First-principles data

r2SCAN-L predicts that Al2WTi3 (P4/mmm) has an electronic density of states near the Fermi level (within about 0.4 eV) of 0.711 states/eV per atom.

hybrid DFT (HSE06) gives Ru2SrGe2 (I4/mmm) an electronic density of states near the Fermi level (within about 0.4 eV) of 0.218 states/eV per atom.

DFT (LDA) predicts that TiHfB4 (P6/mmm) (SL with (m, n) = (1, 1)) (remark: doubtful: the average over energy may be far from the value at the Fermi level itself, and can even change the other way) has an electronic density of states near the Fermi level (within about 0.4 eV) of 0.122 states/eV per atom.

hybrid DFT (HSE06) predicts that In2YLa3Se3S3 (Cm) has an electronic density of states near the Fermi level (within about 0.4 eV) of 0.340 states/eV per atom.

r2SCAN+D3(BJ)-ATM gives ZrTiAs (I4/mmm) an electronic density of states near the Fermi level (within about 0.4 eV) of 0.557 states/eV per atom.

SOGGA gives Y2GeS (R-3m) an electronic density of states near the Fermi level (within about 0.4 eV) of 0.325 states/eV per atom.

vdW-DF2 predicts that Ni4ScMg (F-43m) has an electronic density of states near the Fermi level (within about 0.4 eV) of 0.810 states/eV per atom.

DFT (r2SCAN) predicts that OsCuLa2Si6 (Amm2) has an electronic density of states near the Fermi level (within about 0.4 eV) of 0.311 states/eV per atom, a maximum zone-centre vibrational frequency of the computational cell of 407.3 1/cm and a formation energy referenced to the I4mm phases of LaCuSi3 and LaOsSi3 of -23.59 meV per atom.

r2SCAN+D3(BJ)-ATM predicts that Ti2WC2Si (P-6m2) has an electronic density of states near the Fermi level (within about 0.4 eV) of 0.370 states/eV per atom.

hybrid DFT (HSE06) predicts that Ga2InY3La3Ge3 (C2) (biaxially strained by -1.5% in the (001) plane) has an electronic density of states near the Fermi level (within about 0.4 eV) of 0.556 states/eV per atom, an E(ε) − E(0) of 5.681 meV per atom and an average in-plane stress (σxx + σyy)/2 (tensile > 0) of -2.408 GPa.

DFT (r2SCAN) predicts that VNbTa (Imma) has an electronic density of states near the Fermi level (within about 0.4 eV) of 1.030 states/eV per atom, a maximum zone-centre vibrational frequency of the computational cell of 368.1 1/cm and a formation energy referenced to the Fd-3m phases of TaV2 and TaNb2 of 26.87 meV per atom.

optB88-vdW gives AuPt5Y4Ca2 (I4/mmm) an electronic density of states near the Fermi level (within about 0.4 eV) of 0.527 states/eV per atom.

DFT (r2SCAN) predicts that CuAl2-type Cr2B has an electronic density of states near the Fermi level (within about 0.4 eV) of 0.747 states/eV per atom.

r2SCAN+rVV10 gives TiRhCo2 (P4/mmm) an electronic density of states near the Fermi level (within about 0.4 eV) of 1.104 states/eV per atom.

N12 predicts that TiSi4TaC6 (P3m1) (+2.4% biaxial strain in the (10-10) plane, other dimensions held) (remark: doubtful: the average over energy may be far from the value at the Fermi level itself, and can even change the other way) has an electronic density of states near the Fermi level (within about 0.4 eV) of 0.189 states/eV per atom.

WC predicts that CoGe2 (Cmce) (-1.5% biaxial strain in the (001) plane) has an electronic density of states near the Fermi level (within about 0.4 eV) of 0.428 states/eV per atom.

hybrid DFT (HSE06) gives In2Cu8PdNi (Immm) an electronic density of states near the Fermi level (within about 0.4 eV) of 0.284 states/eV per atom.

BEEF-vdW gives Au4PdSr (Amm2) an electronic density of states near the Fermi level (within about 0.4 eV) of 0.300 states/eV per atom.

DFT (r2SCAN) predicts that Zn3VNb2Ti6 (Cmmm) (biaxially strained by -2.4% in the (001) plane) has an electronic density of states near the Fermi level (within about 0.4 eV) of 1.219 states/eV per atom, an E(ε) − E(0) of 8.427 meV per atom and an average in-plane stress (σxx + σyy)/2 (tensile > 0) of -3.572 GPa.

hybrid DFT (HSE06) gives Cd3SeTe2 (C2/c) an electronic density of states near the Fermi level (within about 0.4 eV) of 0.149 states/eV per atom.

hybrid DFT (HSE06) gives Sn3Pt3LaBa2 (R32) an electronic density of states near the Fermi level (within about 0.4 eV) of 0.539 states/eV per atom and a maximum zone-centre vibrational frequency of the computational cell of 174.5 1/cm.

AM05 predicts that MnPt (Pmma) has an electronic density of states near the Fermi level (within about 0.4 eV) of 0.563 states/eV per atom and a maximum spin magnetic moment on a single atom of 3.707 μB. As measured, MnPt (tetragonal, P4/mmm) has an ordered moment of 4.3 μB (for Mn, 290 K).

DFT (r2SCAN) predicts that rock salt AlSb has an electronic density of states near the Fermi level (within about 0.4 eV) of 0.468 states/eV per atom and a maximum zone-centre vibrational frequency of the computational cell of 202.6 1/cm.

DFT (r2SCAN) gives Al4Mn (Im-3m) an electronic density of states near the Fermi level (within about 0.4 eV) of 0.302 states/eV per atom, a maximum zone-centre vibrational frequency of the computational cell of 424.1 1/cm and a maximum spin magnetic moment on a single atom of 1.942 μB.

rVV10 predicts that NiYSe (Amm2) has an electronic density of states near the Fermi level (within about 0.4 eV) of 0.531 states/eV per atom.

DFT-PBEsol predicts that V4PdPt (P2/m) has an electronic density of states near the Fermi level (within about 0.4 eV) of 1.025 states/eV per atom and a maximum zone-centre vibrational frequency of the computational cell of 303.5 1/cm.

r2SCAN+SOC gives Bi6ZrHf2Ca3 (C2/m) an electronic density of states near the Fermi level (within about 0.4 eV) of 0.293 states/eV per atom.

WC gives Ga2Ti6BC (C2/m) an electronic density of states near the Fermi level (within about 0.4 eV) of 0.734 states/eV per atom.

r2SCAN+SOC gives Ti5Si (Cmmm) an electronic density of states near the Fermi level (within about 0.4 eV) of 1.141 states/eV per atom.

N12 gives MoV5 (P2/m) an electronic density of states near the Fermi level (within about 0.4 eV) of 1.424 states/eV per atom.

DFT-PBEsol predicts that GaHfZr4 (P4/mmm) has an electronic density of states near the Fermi level (within about 0.4 eV) of 1.137 states/eV per atom and a maximum zone-centre vibrational frequency of the computational cell of 218.7 1/cm.

hybrid DFT (HSE06) predicts that Al3Rh2Ta (P4/mmm) has an electronic density of states near the Fermi level (within about 0.4 eV) of 0.261 states/eV per atom and a maximum zone-centre vibrational frequency of the computational cell of 414.3 1/cm.